amorphous InGaZnO_x (In/Ga/Zn molar ratio 1/3/6), Zn atom (bonded to 4 O; 3.17 Å from the defect) at interstitial H (charge +1; as a hydroxyl; nearest metals Zn at 2.4 Å, Zn at 2.5 Å, Zn at 2.6 Å, Zn at 2.8 Å and Zn at 2.9 Å) by DFT (r2SCAN) (remark: not checked against measurements; a learned potential made the glass; includes a lasting rearrangement of the glass; without the cell's charged background, about 0.2 eV higher per unit of positive charge; with the core hole its sign may differ) → Zn 1s binding energy shift in the initial-state approximation, relative to the Zn mean in the pristine film 0.52 eV, Zn 1s binding energy shift without final-state effects, relative to the same atom in the absence of the defect 0.03 eV
surface reaction Al(CH3)Br2_ads → AlBr2_ads + CH3_ads over Mo(111) by harmonic transition-state theory on rev-vdW-DF2 (remark: this method missed its lab check on barriers) → log₁₀ of the forward rate constant k_f (s⁻¹) at 200 °C 7.0, log₁₀ of the forward rate constant k_f (s⁻¹) at 300 °C 8.0, log₁₀ of the forward rate constant k_f (s⁻¹) at 400 °C 8.6, base-10 logarithm of the per-site reverse rate constant in s⁻¹ at 300 °C and unit coverages 8.3, log10 of the reactive uptake coefficient per gas-surface collision at T = 300 °C 0.0
intermediate in the gas-phase exchange of ligands between MoO2F2 and AlH3 to give MoH(O)2F and AlH2F, singlet, whose only reacting bonds are the old Mo-F and the new Mo-H, off the path by PBE0-D3(BJ)//ωB97X-D3(BJ) (remark: not checked against measurements) → relative enthalpy at 298 K (vs. separated reactants) -110.5 kJ/mol
Si DB (back bonds: 2 Ge, 1 O) near the HfO2/SiO2/Si0.75Ge0.25(001) interface (Si0.75Ge0.25 pseudomorphic to Si), 0.4 Å into the Si0.75Ge0.25 from interface 4, the lower (001) face of Si0.75Ge0.25 against SiO2, total charge 0, reaction: Si• + HCl → Si-Cl + H by RPBE (remark: one path at one site in one model; the released atom ends up bonded, not free; not checked against measurements) → ΔE_IS vs. DB⁰ + HCl(g) 0.22 eV, E_TS − E(DB⁰) − E(HCl, gas) 0.90 eV, reaction energy from isolated reactants to isolated products 0.60 eV
amorphous SiO2 with 4.1 OH per 100 Å² of surface, reaction O-H* + SiCl4 → O-SiCl3* + HCl, 1.45 nm² cell, gas at 10 Pa by transition-state theory on r2SCAN+rVV10 (remark: this method missed its lab check on sticking probabilities; one patch of a glass that a learned potential made; the slab has a lower form) → decadic logarithm of the reverse reaction rate constant, k in s⁻¹, at 250 °C -0.5, base-10 logarithm of the reactive sticking coefficient, 250 °C -10.0
gas-phase GaH(NH2) fragmenting into Ga(NH2) and atomic hydrogen by ωB97M-V//ωB97X-D3(BJ) (remark: not checked against measurements) → 0 K bond dissociation energy 1.25 eV
5-atom iridium nucleus on the surface of monolayer WSe2, unreacted with the surface by r2SCAN+rVV10 (remark: this method missed its lab check) → energy of the heaped or upright form less the flat-lying form -1.75 eV
monoclinic HfO2, Au_Hf, charge +2, spin 1/2, about C1 symmetry, nucleus: Hf with 7 O at 2.01 to 2.29 Å, 2.19 Å from the atom with the most spin, mean of 2 alike by hybrid DFT (HSE06) (remark: the isotropic part lacks core polarization) → hafnium-177 hyperfine interaction tensor eigenvalue closest to zero -13.3 MHz, ¹⁷⁷Hf HFC principal value A_ii (second largest in magnitude) -14.9 MHz, largest-magnitude principal value of the ¹⁷⁷Hf hyperfine tensor -16.3 MHz
an adlayer of atomic C on Si-terminated Mo5Si3(110), 1.01 nm² cell by RPBE//rev-vdW-DF2 (remark: not checked against measurements; the surface itself rearranges; lies above a mixture of thinner and denser layers in rev-vdW-DF2) → mean formation energy per adsorbate at 6.0 per nm², against CH4(g) and H2(g) 2.65 eV
TiN(001)/m-ZrO2(010)/TiN(001) (+5.5 O/nm²), Ti atom (bonded to 1 O at 1.85 Å and 5 N at 2.11 to 2.34 Å; 2.0 Å from the defect's centre; in the electrode's outer plane) at an O vacancy (2.0 Å into the monoclinic ZrO2(010) from the electrode's outer plane) in a stack by PBEsol ΔSCF on r2SCAN geometries (remark: atoms' shifts narrowly missed their lab check; one small model of the interface; includes a wider rearrangement of the stack; atoms move off their sites; the defect has rebonded away from its first site) → titanium 2p3/2 photoelectron binding energy E_b below the Fermi level, calibrated to one experimental reference line 456.38 eV, ΔBE of Ti 2p (reference: mean line inside the electrode, defect absent) 0.89 eV, titanium 2p chemical shift excluding final-state screening, referred to the average photoemission line inside the electrode when the defect is not present 0.76 eV, screening term of ΔBE(Ti 2p) vs. avg. BE inside the electrode without the defect 0.13 eV
4H hexagonal LaScO3, stress-free, space group P31c by r2SCAN+rVV10 (remark: not checked against measurements; the 4H hexagonal cell's phonons weren't tested) → mean lanthanum–ligand distance 2.456 angstrom, effective co-ordination number of lanthanum 5.6, mean scandium–ligand distance 2.095 angstrom, effective co-ordination number of scandium 5.8
otherwise H-saturated Si(110) surface, band of the bend of SiH bonded to three Si (4 modes per cell) at the reacting site after the step SiH3CH3(g) → SiH2CH3* + H* (at two bonded surface atoms (bare Si and bare Si)), 1.3 nm² cell by rev-vdW-DF2 (remark: not checked against measurements; the product may have lower forms) → IR intensity per cell with the field normal to the surface 1.9 km/mol
amorphous In-Ga-Zn oxide (In:Ga:Zn = 2:1:2), O atom (bonded to 1 Ga and 3 Zn at 1.90 to 2.13 Å), defect-free, quenched sample 3 by DFT (r2SCAN) (remark: such values missed their lab check; a learned potential made the glass) → ¹⁷O quadrupolar coupling constant C_Q 1.89 MHz, electric field gradient asymmetry parameter 0.55
Dy2O3 (Ia-3), Mo on Dy's site, on the 8a site with 6 O neighbours at a mean 2.28 Å by r2SCAN with HSE06 band edges (remark: a charge may not be stable) → lower end of the stable charge-state range -1 e
Re2Al (No. 139), stoichiometric crystal by RPBE + transition-state theory with r2SCAN vibrations (remark: the same calculation in r2SCAN missed its lab check on diffusion in compounds; a lower path may exist) → Arrhenius activation energy of the basal-plane mass-transport diffusion coefficient of Al (not the tracer coefficient) at 300 °C 5.05 eV, base-10 logarithm of the in-plane (basal) diffusion coefficient of Al for net transport rather than tracer motion, in cm²/s, at 100 °C -67.6, base-10 logarithm of the in-plane (basal) diffusion coefficient of Al for net transport rather than tracer motion, in cm²/s, at 300 °C -43.9, base-10 logarithm of the in-plane (basal) diffusion coefficient of Al for net transport rather than tracer motion, in cm²/s, at 400 °C -37.3
beta-Ga2O3 (No. 12), Va_O, on the O site with 3 Ga neighbours at a mean 1.91 Å, net spin 1 μB at charge +1 and 0 μB at charge 0, in a metastable form at charge 0 by HISS (remark: one charge is never the lowest (negative U); the host also self-traps holes; such values missed their lab check) → emission FWHM at 0 K for hole capture in charge state 0 0.55 eV
gaseous RhCl(NH2)⁺, triplet, cation of: amidochlororhodium by B2GP-PLYP-D3(BJ)//ωB97X-D3(BJ) (remark: the singlet is spin-contaminated, so the true gap is probably about twice this) → E(singlet) − E(triplet) 0.17 eV
LiPdH (No. 123), r2SCAN structure by DFT (PBEsol) → specific Sharvin conductance, (001) plane 0.479 ×10¹⁵ S/m², specific Sharvin conductance, (100) plane 0.540 ×10¹⁵ S/m², specific Sharvin conductance, (110) plane 0.463 ×10¹⁵ S/m², specific Sharvin conductance, (101) plane 0.536 ×10¹⁵ S/m², specific Sharvin conductance, (111) plane 0.491 ×10¹⁵ S/m²
gaseous HfF3(NMe2), name: (dimethylamido)trifluorohafnium by binary-encounter-Bethe (BEB) theory on Hartree-Fock orbitals with an ωB97M-V threshold (remark: not checked against measurements; Hartree-Fock's electronic state may differ from DFT's) → electron-impact ionisation rate coefficient for Maxwellian electrons at kT = 2 eV 2.2e-16 m³/s, electron-impact ionisation rate coefficient for Maxwellian electrons at kT = 3 eV 1.6e-15 m³/s, electron-impact ionisation rate coefficient for Maxwellian electrons at kT = 5 eV 1.1e-14 m³/s, electron-impact ionisation rate coefficient for Maxwellian electrons at kT = 10 eV 6.9e-14 m³/s
germanium-doped Hf0.5Zr0.5O2 in the polar Pca2_1 phase, Ge on 3.12% of cation sites, stress-free, one quasi-random Zr16Hf15GeO64 cell, uniform polarization reversal with the polar and spacer layers swapping roles by r2SCAN+rVV10 (remark: not checked against measurements) → ΔE between final and initial polarization states, E_final − E_initial, with dopants kept on their original sites 0.2 meV per formula unit, P_s = ΔP/2 along the c axis 49.7 μC/cm2
gas-phase dissociation ZnEt2(OMe2)⁺ → ZnEt(OMe2) + C2H5⁺ by ωB97M-V//ωB97X-D3(BJ) (remark: not checked against measurements) → dissociation energy (T = 0 K) 3.55 eV
the gas-phase dissociative electron attachment e⁻ + Ti(NEt2) → Ti⁻ + NEt2 by PBE0-D3(BJ)//ωB97X-D3(BJ) (remark: not checked against measurements; a ground state's spin is unsure) → thermodynamic threshold (T = 0 K) 2.70 eV
interstitial H near the interface of SiO2 with the ±c faces of 4H-SiC, 4.6 Å into the 4H-SiC from interface 1, the Si face, (0001), of 4H-SiC against SiO2, bonded to 1 C + 1 Si at charge +1, bonded to 3 Si at charge -1 by hybrid DFT (HSE06) (remark: one site in one model; its depth differs with its charge) → net spin magnetic moment in charge state -1 0.00 μ_B, distance from the H atom to its nearest bonded neighbor, Si, in the -1 charge state 1.72 angstrom, net atomic charge on the H atom from IAO population analysis, charge state -1 -0.31 e
hcp Ru(0001) under a monolayer of hexagonal BN, 101 Å² surface cell by DFT (r2SCAN) (remark: not checked against measurements) → fraction of reflected electrons with conserved in-plane wavevector 1, fraction of electrons undergoing interband reflection 0.13